Relaxed structures from a DFT study of interstitial H near the interface of ZrO2/SiO2 on Si(001)

They can include metastable forms and reference structures, such as a clean host or a free molecule. Learned potentials proposed many of the starting structures, and made any amorphous part.

A periodic cell (H9O260Si244Zr66, net moment 1 μB), relaxed in HSE06:
579
Lattice="10.8885 10.8885 0 -10.8885 10.8885 0 1.0815 -0.3679 38.1182" pbc="T T T"
O -2.562 8.104 0.234
O -8.027 13.605 0.174
O 2.86 13.605 0.173
O -2.561 18.992 0.235
Si -1.421 9.258 0.291
Si -6.851 14.728 0.304
Si 4.038 14.728 0.304
Si -1.421 20.146 0.291
Si 1.602 1.718 0.434
Si 2.01 7.043 0.392
Si 1.602 12.606 0.434
Si 2.01 17.931 0.391
Si -3.681 6.965 0.519
Si -6.779 9.38 0.455
Si 4.11 9.379 0.456
Si -3.681 17.853 0.52
Si -1.706 3.564 0.645
Si -3.377 12.676 0.596
Si 7.511 12.675 0.597
Si -1.706 14.453 0.644
Si 0.249 8.138 1.571
Si -8.057 10.934 1.647
Si 2.831 10.934 1.647
Si 0.249 19.025 1.571
Si 3.03 5.449 1.736
Si -2.405 10.896 1.739
Si 8.484 10.895 1.741
Si -5.212 13.659 1.682
Si 5.675 13.659 1.682
Si 3.03 16.338 1.736
Si -2.576 5.377 1.826
Si -5.249 8.183 1.773
Si 5.64 8.182 1.774
Si -2.576 16.265 1.826
Si 0.108 2.749 1.876
Si 0.108 13.638 1.875
Si -1.099 6.786 3.02
Si -9.357 9.524 3.023
Si 1.53 9.526 3.023
Si -6.613 12.259 3.004
Si 4.274 12.26 3.003
Si -1.098 17.673 3.021
Si 1.564 4.148 3.09
Si -6.546 6.79 3.148
Si 4.343 6.789 3.15
Si -3.852 9.563 3.073
Si 7.037 9.562 3.075
Si 1.563 15.037 3.089
Si -1.101 1.283 3.216
Si -3.963 4.099 3.181
Si -1.102 12.172 3.214
Si -3.962 14.987 3.182
Si -7.974 8.182 4.41
Si -2.48 8.157 4.396
Si 2.914 8.182 4.409
Si -5.256 10.908 4.41
Si 5.632 10.908 4.409
Si -7.956 13.62 4.404
Si 2.931 13.621 4.403
Si -2.48 19.044 4.397
Si -2.538 2.701 4.458
Si 0.216 5.48 4.462
Si -10.629 10.825 4.521
Si 0.258 10.828 4.52
Si -2.537 13.588 4.46
Si 0.217 16.367 4.464
Si -5.245 5.458 4.56
Si -5.244 16.346 4.561
Si -1.155 4.084 5.795
Si 4.255 4.073 5.831
Si -3.831 6.828 5.827
Si 1.569 6.838 5.803
Si -6.6 9.535 5.786
Si -1.151 9.49 5.822
Si 4.286 9.536 5.785
Si -9.277 12.249 5.811
Si -3.904 12.245 5.806
Si 6.983 12.246 5.803
Si 1.607 12.253 5.811
Si -1.154 14.972 5.798
Si 4.253 14.963 5.829
Si -3.83 17.714 5.83
Si 1.57 17.725 5.804
Si -1.149 20.376 5.823
Si 0.215 2.719 7.15
Si -2.524 10.879 7.141
Si 8.364 10.88 7.137
Si -2.495 5.442 7.188
Si 2.91 5.467 7.16
Si -5.225 8.185 7.163
Si 0.208 8.151 7.191
Si 5.662 8.185 7.161
Si -7.93 10.898 7.19
Si 2.952 10.9 7.186
Si -5.247 13.61 7.169
Si 0.215 13.609 7.159
Si 5.638 13.611 7.166
Si -2.494 16.328 7.192
Si 2.911 16.354 7.163
Si 0.21 19.037 7.193
Si -1.169 1.356 8.496
Si -3.888 4.077 8.523
Si 1.56 4.105 8.508
Si -6.592 6.805 8.517
Si 4.292 6.807 8.517
Si -9.314 9.521 8.527
Si -3.859 9.541 8.53
Si 1.57 9.524 8.526
Si 7.025 9.544 8.524
Si -1.171 12.244 8.504
Si -3.886 14.963 8.529
Si 1.561 14.997 8.518
Si -1.144 6.8 8.563
Si -6.567 12.259 8.558
Si 4.313 12.262 8.551
Si -1.142 17.686 8.566
Si 2.95 2.778 9.86
Si -5.24 5.441 9.889
Si 0.211 5.43 9.907
Si 5.646 5.443 9.886
Si -7.933 8.173 9.891
Si -2.521 8.173 9.908
Si 2.95 8.179 9.89
Si 8.367 8.177 9.899
Si -5.182 10.906 9.91
Si 0.168 10.863 9.86
Si 5.691 10.906 9.898
Si 11.059 10.864 9.853
Si -2.535 13.589 9.891
Si 8.353 13.59 9.877
Si 2.952 13.667 9.867
Si 0.212 16.32 9.921
Si 1.561 1.374 11.101
Si 1.557 12.266 11.105
Si -1.201 4.079 11.223
Si -3.9 6.811 11.249
Si 1.584 6.81 11.24
Si 6.983 6.822 11.236
Si -6.528 9.527 11.232
Si 4.346 9.535 11.235
Si -1.2 14.963 11.239
Si 4.309 4.102 11.293
Si -1.181 9.532 11.298
Si 9.706 9.535 11.289
Si -3.844 12.239 11.336
Si 7.033 12.241 11.307
Si 4.316 14.99 11.3
Si 1.589 17.699 11.253
Si -7.919 10.97 12.431
Si 2.952 10.981 12.446
Si 0.174 2.649 12.463
Si 0.181 13.534 12.485
Si -2.548 5.459 12.602
Si 2.963 5.514 12.636
Si 0.216 8.161 12.604
Si -2.557 16.362 12.59
Si 2.968 16.395 12.648
Si 0.219 19.059 12.604
Si -5.203 8.173 12.669
Si 5.679 8.179 12.661
Si 8.331 10.845 12.724
Si -5.219 13.617 12.68
Si 5.689 13.618 12.676
Si -2.537 10.836 12.759
Si 1.531 4.039 13.739
Si 1.677 9.57 13.744
Si -9.221 9.601 13.77
Si 1.533 14.922 13.758
Si 4.295 12.209 13.946
Si -1.159 6.811 13.962
Si -6.611 12.202 13.959
Si -1.082 12.208 13.989
Si 9.783 12.207 13.957
Si -3.909 15.043 14.028
Si -1.167 17.709 13.954
Si -6.631 6.916 14.089
Si 4.238 6.936 14.076
Si 7.014 15.01 14.054
Si -3.881 9.467 14.194
Si 7.002 9.477 14.178
Si 2.62 2.517 15.103
Si 0.041 5.172 15.097
Si 2.654 13.4 15.105
Si 0.026 16.066 15.089
Si 0.561 0.182 15.188
Si -2.169 2.962 15.221
Si -7.611 8.776 15.247
Si -2.217 13.882 15.182
Si 3.269 8.79 15.255
Si -5.791 10.401 15.26
Si 5.095 10.407 15.251
Si -5.027 5.763 15.359
Si 5.837 5.781 15.352
Si -2.638 7.838 15.51
Si 8.236 7.847 15.501
O 1.561 1.391 15.629
O 1.695 12.18 15.606
O -1.052 4.076 15.697
O -1.081 14.976 15.675
O -3.815 6.755 15.813
O 7.052 6.772 15.8
Si 0.198 11.627 15.911
H 0.822 5.796 16.187
H 0.797 16.688 16.187
O 3.036 3.323 16.451
O 0.385 10.12 16.507
O -2.815 13.147 16.517
O 3.04 14.226 16.452
O 8.159 13.092 16.555
O 0.318 21.139 16.589
O 2.555 8.609 16.748
H -5.516 10.828 16.661
H 5.378 10.834 16.651
O 2.495 19.549 16.716
O 5.132 5.394 16.768
O 5.136 16.281 16.77
O -1.963 8.1 16.995
H -0.355 12.417 17.029
O -1.983 18.991 16.989
Si 1.331 9.317 17.561
Si 1.29 20.26 17.563
Si 2.57 3.395 17.997
O -0.862 5.923 18.041
Si -3.05 13.625 18.044
Si 2.575 14.29 17.999
O -4.45 14.432 18.027
O 6.46 14.419 17.974
O -0.857 16.829 18.043
O 1.052 3.995 18.119
Si 7.857 13.607 18.058
O 1.058 14.898 18.118
Si 5.292 4.665 18.19
Si -1.085 7.513 18.24
Si 5.312 15.533 18.181
Si -1.102 18.418 18.238
O 0.37 8.222 18.259
O 0.338 19.152 18.253
O -1.675 3.489 18.534
O -1.681 14.391 18.5
O -8.244 12.809 18.625
O 2.627 12.807 18.614
O 3.796 4.235 18.672
Si -0.4 4.505 18.69
O -8.919 10.275 18.72
O 1.965 10.275 18.701
O 3.817 15.104 18.677
Si -0.404 15.403 18.68
O -3.379 12.384 19.001
O 7.487 12.39 19.027
O -4.955 5.569 19.357
O 5.905 5.601 19.363
Si 2.05 11.648 19.562
Si -8.837 11.654 19.566
O -1.847 7.773 19.676
O -1.863 18.666 19.676
O 0.547 1.247 19.957
O -4.247 10.113 20.043
O 0.545 12.122 19.957
O 6.641 10.109 20.052
O -0.185 4.74 20.265
Si -3.362 11.462 20.315
Si 7.528 11.454 20.329
O -0.197 15.62 20.258
O 9.113 11.142 20.548
O -1.781 11.141 20.55
Si -4.519 5.206 20.876
O -7.961 11.484 20.909
O 2.93 11.479 20.901
Si -4.527 16.104 20.872
Si -0.503 1.028 21.14
Si -0.506 11.914 21.14
O -3.079 15.456 21.143
O -3.073 4.562 21.159
Si -1.686 8.008 21.278
Si -1.693 18.898 21.278
Zr -4.914 8.824 21.363
Zr 5.97 8.823 21.373
O -5.613 15.065 21.514
O 5.279 15.059 21.516
O -4.539 6.673 21.579
O 6.349 6.677 21.587
O -0.518 8.963 21.672
O -3.842 12.137 21.695
O 7.055 12.125 21.713
O -0.519 19.847 21.67
O 3.248 5.776 21.768
O 3.254 16.664 21.764
Zr -1.174 4.476 21.888
Zr -1.183 15.363 21.884
O -0.859 2.417 21.96
O -6.752 8.248 21.975
O 4.13 8.249 21.975
O -0.861 13.306 21.956
O -1.568 6.602 22.13
O -3.039 8.584 22.073
O 7.848 8.588 22.082
O -1.574 17.49 22.127
O 2.849 3.169 22.24
O 2.852 14.055 22.234
Si 3.89 4.384 22.283
O 1.542 7.695 22.264
Si 3.892 15.271 22.281
O 1.547 18.583 22.258
O 0.163 0.291 22.424
O 0.16 11.18 22.426
Si 3.012 7.199 22.481
Si 3.016 18.086 22.477
O -5.501 10.29 22.657
O 5.376 10.294 22.664
Zr -7.758 11.935 22.825
Zr 3.135 11.933 22.821
O 0.389 4.81 23.235
Zr 0.687 9.239 23.219
O 0.385 15.695 23.23
Zr 0.69 20.126 23.214
Zr -3.314 6.649 23.404
O -8.303 9.975 23.369
O 2.582 9.978 23.37
Zr -3.315 17.539 23.407
Zr -4.312 11.77 23.6
Zr 6.575 11.765 23.612
O -6.017 12.835 23.669
O 4.87 12.834 23.672
O 1.601 1.831 23.82
O 1.604 12.718 23.816
O 3.855 4.604 23.937
O -4.424 5.036 23.941
O 3.854 15.492 23.934
O -4.425 15.925 23.942
O -2.039 4.891 24.021
O -2.04 15.78 24.019
Zr -0.458 1.556 24.053
O 3.342 7.22 24.146
O -5.007 7.63 24.146
O 5.879 7.632 24.147
Zr -0.457 12.446 24.052
O -2.479 12.903 24.089
O 8.41 12.902 24.097
O 3.344 18.107 24.142
Zr -6.452 9.219 24.231
Zr 4.432 9.221 24.237
Zr 1.848 14.731 24.249
Zr 1.848 3.843 24.254
Zr -0.47 6.041 24.828
O 0.568 7.85 24.785
O 10.639 10.636 24.85
Zr -0.469 16.928 24.825
O 0.57 18.736 24.779
O -2.171 7.458 24.872
O -0.249 10.638 24.851
O -2.169 18.348 24.872
O -4.657 10.18 24.981
O 6.232 10.176 24.986
Zr 5.029 5.947 25.104
Zr -3.381 14.526 25.143
Zr 7.508 14.526 25.143
Zr 5.03 16.834 25.102
O -7.177 11.213 25.195
O 3.713 11.21 25.199
O 0.112 3.083 25.358
O 0.112 13.972 25.355
O 1.373 5.495 25.556
O -4.315 12.593 25.617
O 6.572 12.591 25.622
O 1.374 16.383 25.551
Zr -6.356 13.093 25.82
Zr 4.531 13.094 25.822
O 2.711 3.032 25.994
O 2.709 13.921 25.991
Zr 2.137 7.324 26.14
O -7.182 8.773 26.136
O 3.706 8.772 26.143
O -5.301 14.916 26.058
O 5.587 14.916 26.057
Zr 2.138 18.212 26.136
O -4.19 6.286 26.454
O 6.699 6.286 26.454
O 3.75 6.038 26.638
O -2.284 9.778 26.629
O 8.604 9.779 26.631
O 3.75 16.927 26.636
O -1.109 6.017 26.706
O -1.106 16.905 26.704
Zr -2.586 7.596 26.884
Zr 8.303 7.596 26.884
Zr -0.366 10.434 26.918
Zr 10.523 10.434 26.917
Zr -4.078 10.668 26.861
Zr 6.81 10.667 26.867
O 1.476 0.794 27.004
O -2.899 3.762 27.042
O 1.285 9.141 27.013
Zr -7.857 10.474 27.036
Zr 3.031 10.475 27.041
O 1.476 11.684 27.005
O -2.899 14.65 27.041
O 1.286 20.028 27.01
O -0.952 1.474 27.169
O -0.952 12.363 27.168
Zr 0.941 2.738 27.262
Zr 0.941 13.627 27.26
O -6.173 11.793 27.462
O 4.714 11.795 27.466
O 6.495 8.848 27.698
O -4.395 8.851 27.696
Zr -4.385 4.926 28.022
Zr -4.384 15.813 28.021
O -0.908 7.956 28.135
O -0.907 18.844 28.134
O 1.894 6.88 28.192
O 1.893 17.767 28.188
O -0.495 3.939 28.329
O -3.623 12.042 28.3
O 7.265 12.041 28.304
O -0.495 14.827 28.328
O 2.255 3.771 28.453
Zr -1.996 13.39 28.544
Zr 8.893 13.391 28.544
O 2.255 14.658 28.451
Zr 3.362 5.479 28.64
O -5.971 14.571 28.603
O 4.917 14.573 28.603
Zr 3.362 16.367 28.639
O -2.857 6.195 28.675
O -2.855 17.082 28.674
Zr -0.925 5.888 28.879
Zr -0.923 16.777 28.878
O -5.681 6.408 28.984
O 5.209 6.406 28.985
O -8.086 9.691 29.019
O 2.8 9.692 29.023
O -0.263 10.348 29.018
O 10.627 10.347 29.017
Zr 0.835 8.53 29.129
Zr 0.837 19.418 29.127
Zr -5.282 12.777 29.35
Zr 5.607 12.779 29.35
O 0.89 1.891 29.531
Zr -5.103 8.342 29.542
Zr 5.786 8.34 29.544
O 0.889 12.78 29.531
O -3.585 14.358 29.561
O 7.304 14.358 29.562
O -5.478 10.506 29.809
O 5.411 10.504 29.808
O -7.159 12.408 30.035
O 3.73 12.409 30.037
O 0.159 6.969 30.261
O 0.16 17.859 30.259
Zr 2.344 2.973 30.36
O -1.648 12.749 30.433
O 9.241 12.749 30.433
Zr 2.344 13.861 30.36
O 2.871 5.114 30.52
O 2.87 16.002 30.519
O -3.5 8.236 30.551
O 7.391 8.235 30.552
Zr -7.275 10.371 30.677
Zr 3.616 10.371 30.679
Zr -0.002 11.382 30.752
Zr 10.887 11.382 30.751
O -1.33 4.638 30.937
O -1.33 15.526 30.937
O 0.923 9.376 31.044
O 0.928 20.265 31.042
O -6.443 8.499 31.071
O 4.447 8.498 31.073
O -5.033 13.387 31.418
O 5.856 13.387 31.419
Zr -2.964 14.142 31.57
Zr 7.925 14.142 31.571
O 1.952 0.878 31.775
O 1.951 11.766 31.775
O 1.073 3.695 31.856
O 1.073 14.583 31.856
Si -3.172 8.43 32.119
Si 7.718 8.429 32.12
O 3.531 3.409 32.223
Si -0.295 4.505 32.157
O 3.532 14.298 32.221
Si -0.294 15.394 32.157
O -3.805 4.942 32.271
Zr 0.28 7.899 32.327
O -3.804 15.831 32.271
Zr 0.282 18.788 32.326
O 2.431 7.226 32.435
O -1.707 7.881 32.377
O 2.431 18.115 32.434
O -1.705 18.769 32.377
O -3.425 9.973 32.505
O 7.465 9.972 32.505
O -1.006 10.986 32.456
O 9.883 10.985 32.455
Zr 2.532 5.197 32.642
Zr 2.533 16.085 32.641
Si -6.051 13.496 32.688
Si 4.837 13.496 32.688
O 0.356 5.838 32.78
O -3.054 12.615 32.814
O 7.835 12.614 32.814
O 0.357 16.727 32.779
O -4.356 7.602 32.945
O 6.534 7.602 32.946
O -7.685 9.857 32.874
O 3.203 9.856 32.874
Si -2.472 11.149 33.112
Si 8.418 11.148 33.112
O -6.636 12.023 33.06
O 4.252 12.023 33.059
O 4.757 5.966 33.159
Zr -6.809 7.978 33.156
Zr 4.079 7.978 33.157
Si -8.145 11.382 33.161
Si 2.743 11.382 33.161
O 4.756 16.854 33.158
O -1.083 3.61 33.29
Si -4.488 5.956 33.291
Si 6.401 5.956 33.291
O -1.083 14.499 33.29
O -5.454 14.196 34.036
O 5.435 14.195 34.036
O 0.299 8.721 34.133
O 0.3 19.609 34.132
O 1.927 0.796 34.487
O 1.927 11.684 34.487
O 2.438 5.232 34.6
O 2.437 16.12 34.599
O -3.68 5.847 34.702
O -2.615 10.97 34.734
O 8.276 10.97 34.734
O -3.68 16.735 34.703
Si -0.881 3.445 34.942
Si -0.88 14.334 34.941
O 3.422 7.634 35.008
O 3.422 18.522 35.007
O 0.639 2.887 35.3
O 0.639 13.775 35.3
O -1.621 7.463 35.449
O -1.62 18.351 35.45
O 3.498 2.526 35.53
O -1.244 4.911 35.507
O -2.072 13.396 35.457
O 3.498 13.414 35.53
O 8.816 13.396 35.458
O -1.243 15.799 35.508
Si 1.969 1.944 35.64
Si 2.45 6.473 35.634
Si -0.132 8.141 35.568
Si 1.969 12.832 35.64
Si -5.767 13.676 35.564
Si 5.122 13.675 35.564
Si 2.45 17.361 35.633
Si -0.131 19.029 35.568
Si -2.393 6.059 35.681
O -4.669 12.463 35.706
O 6.22 12.462 35.706
Si -2.393 16.947 35.681
Si -3.058 12.139 35.755
Si 7.831 12.139 35.755
O 0.946 6.996 35.927
O 0.947 17.884 35.927
O -0.082 9.214 36.815
O -5.447 14.67 36.819
O 5.441 14.67 36.819
O -0.082 20.102 36.815
O 1.889 1.238 37.097
O 2.877 5.903 37.095
O 1.889 12.126 37.097
O 2.878 16.791 37.094
O -3.023 6 37.175
O -3.023 16.888 37.176
O -2.727 11.682 37.258
O 8.162 11.681 37.259
H -0.148 3.62 37.432
H -5.05 9.586 37.364
H 5.839 9.585 37.365
H -0.148 14.51 37.432
O -6.782 7.883 38.096
O 4.108 7.883 38.097
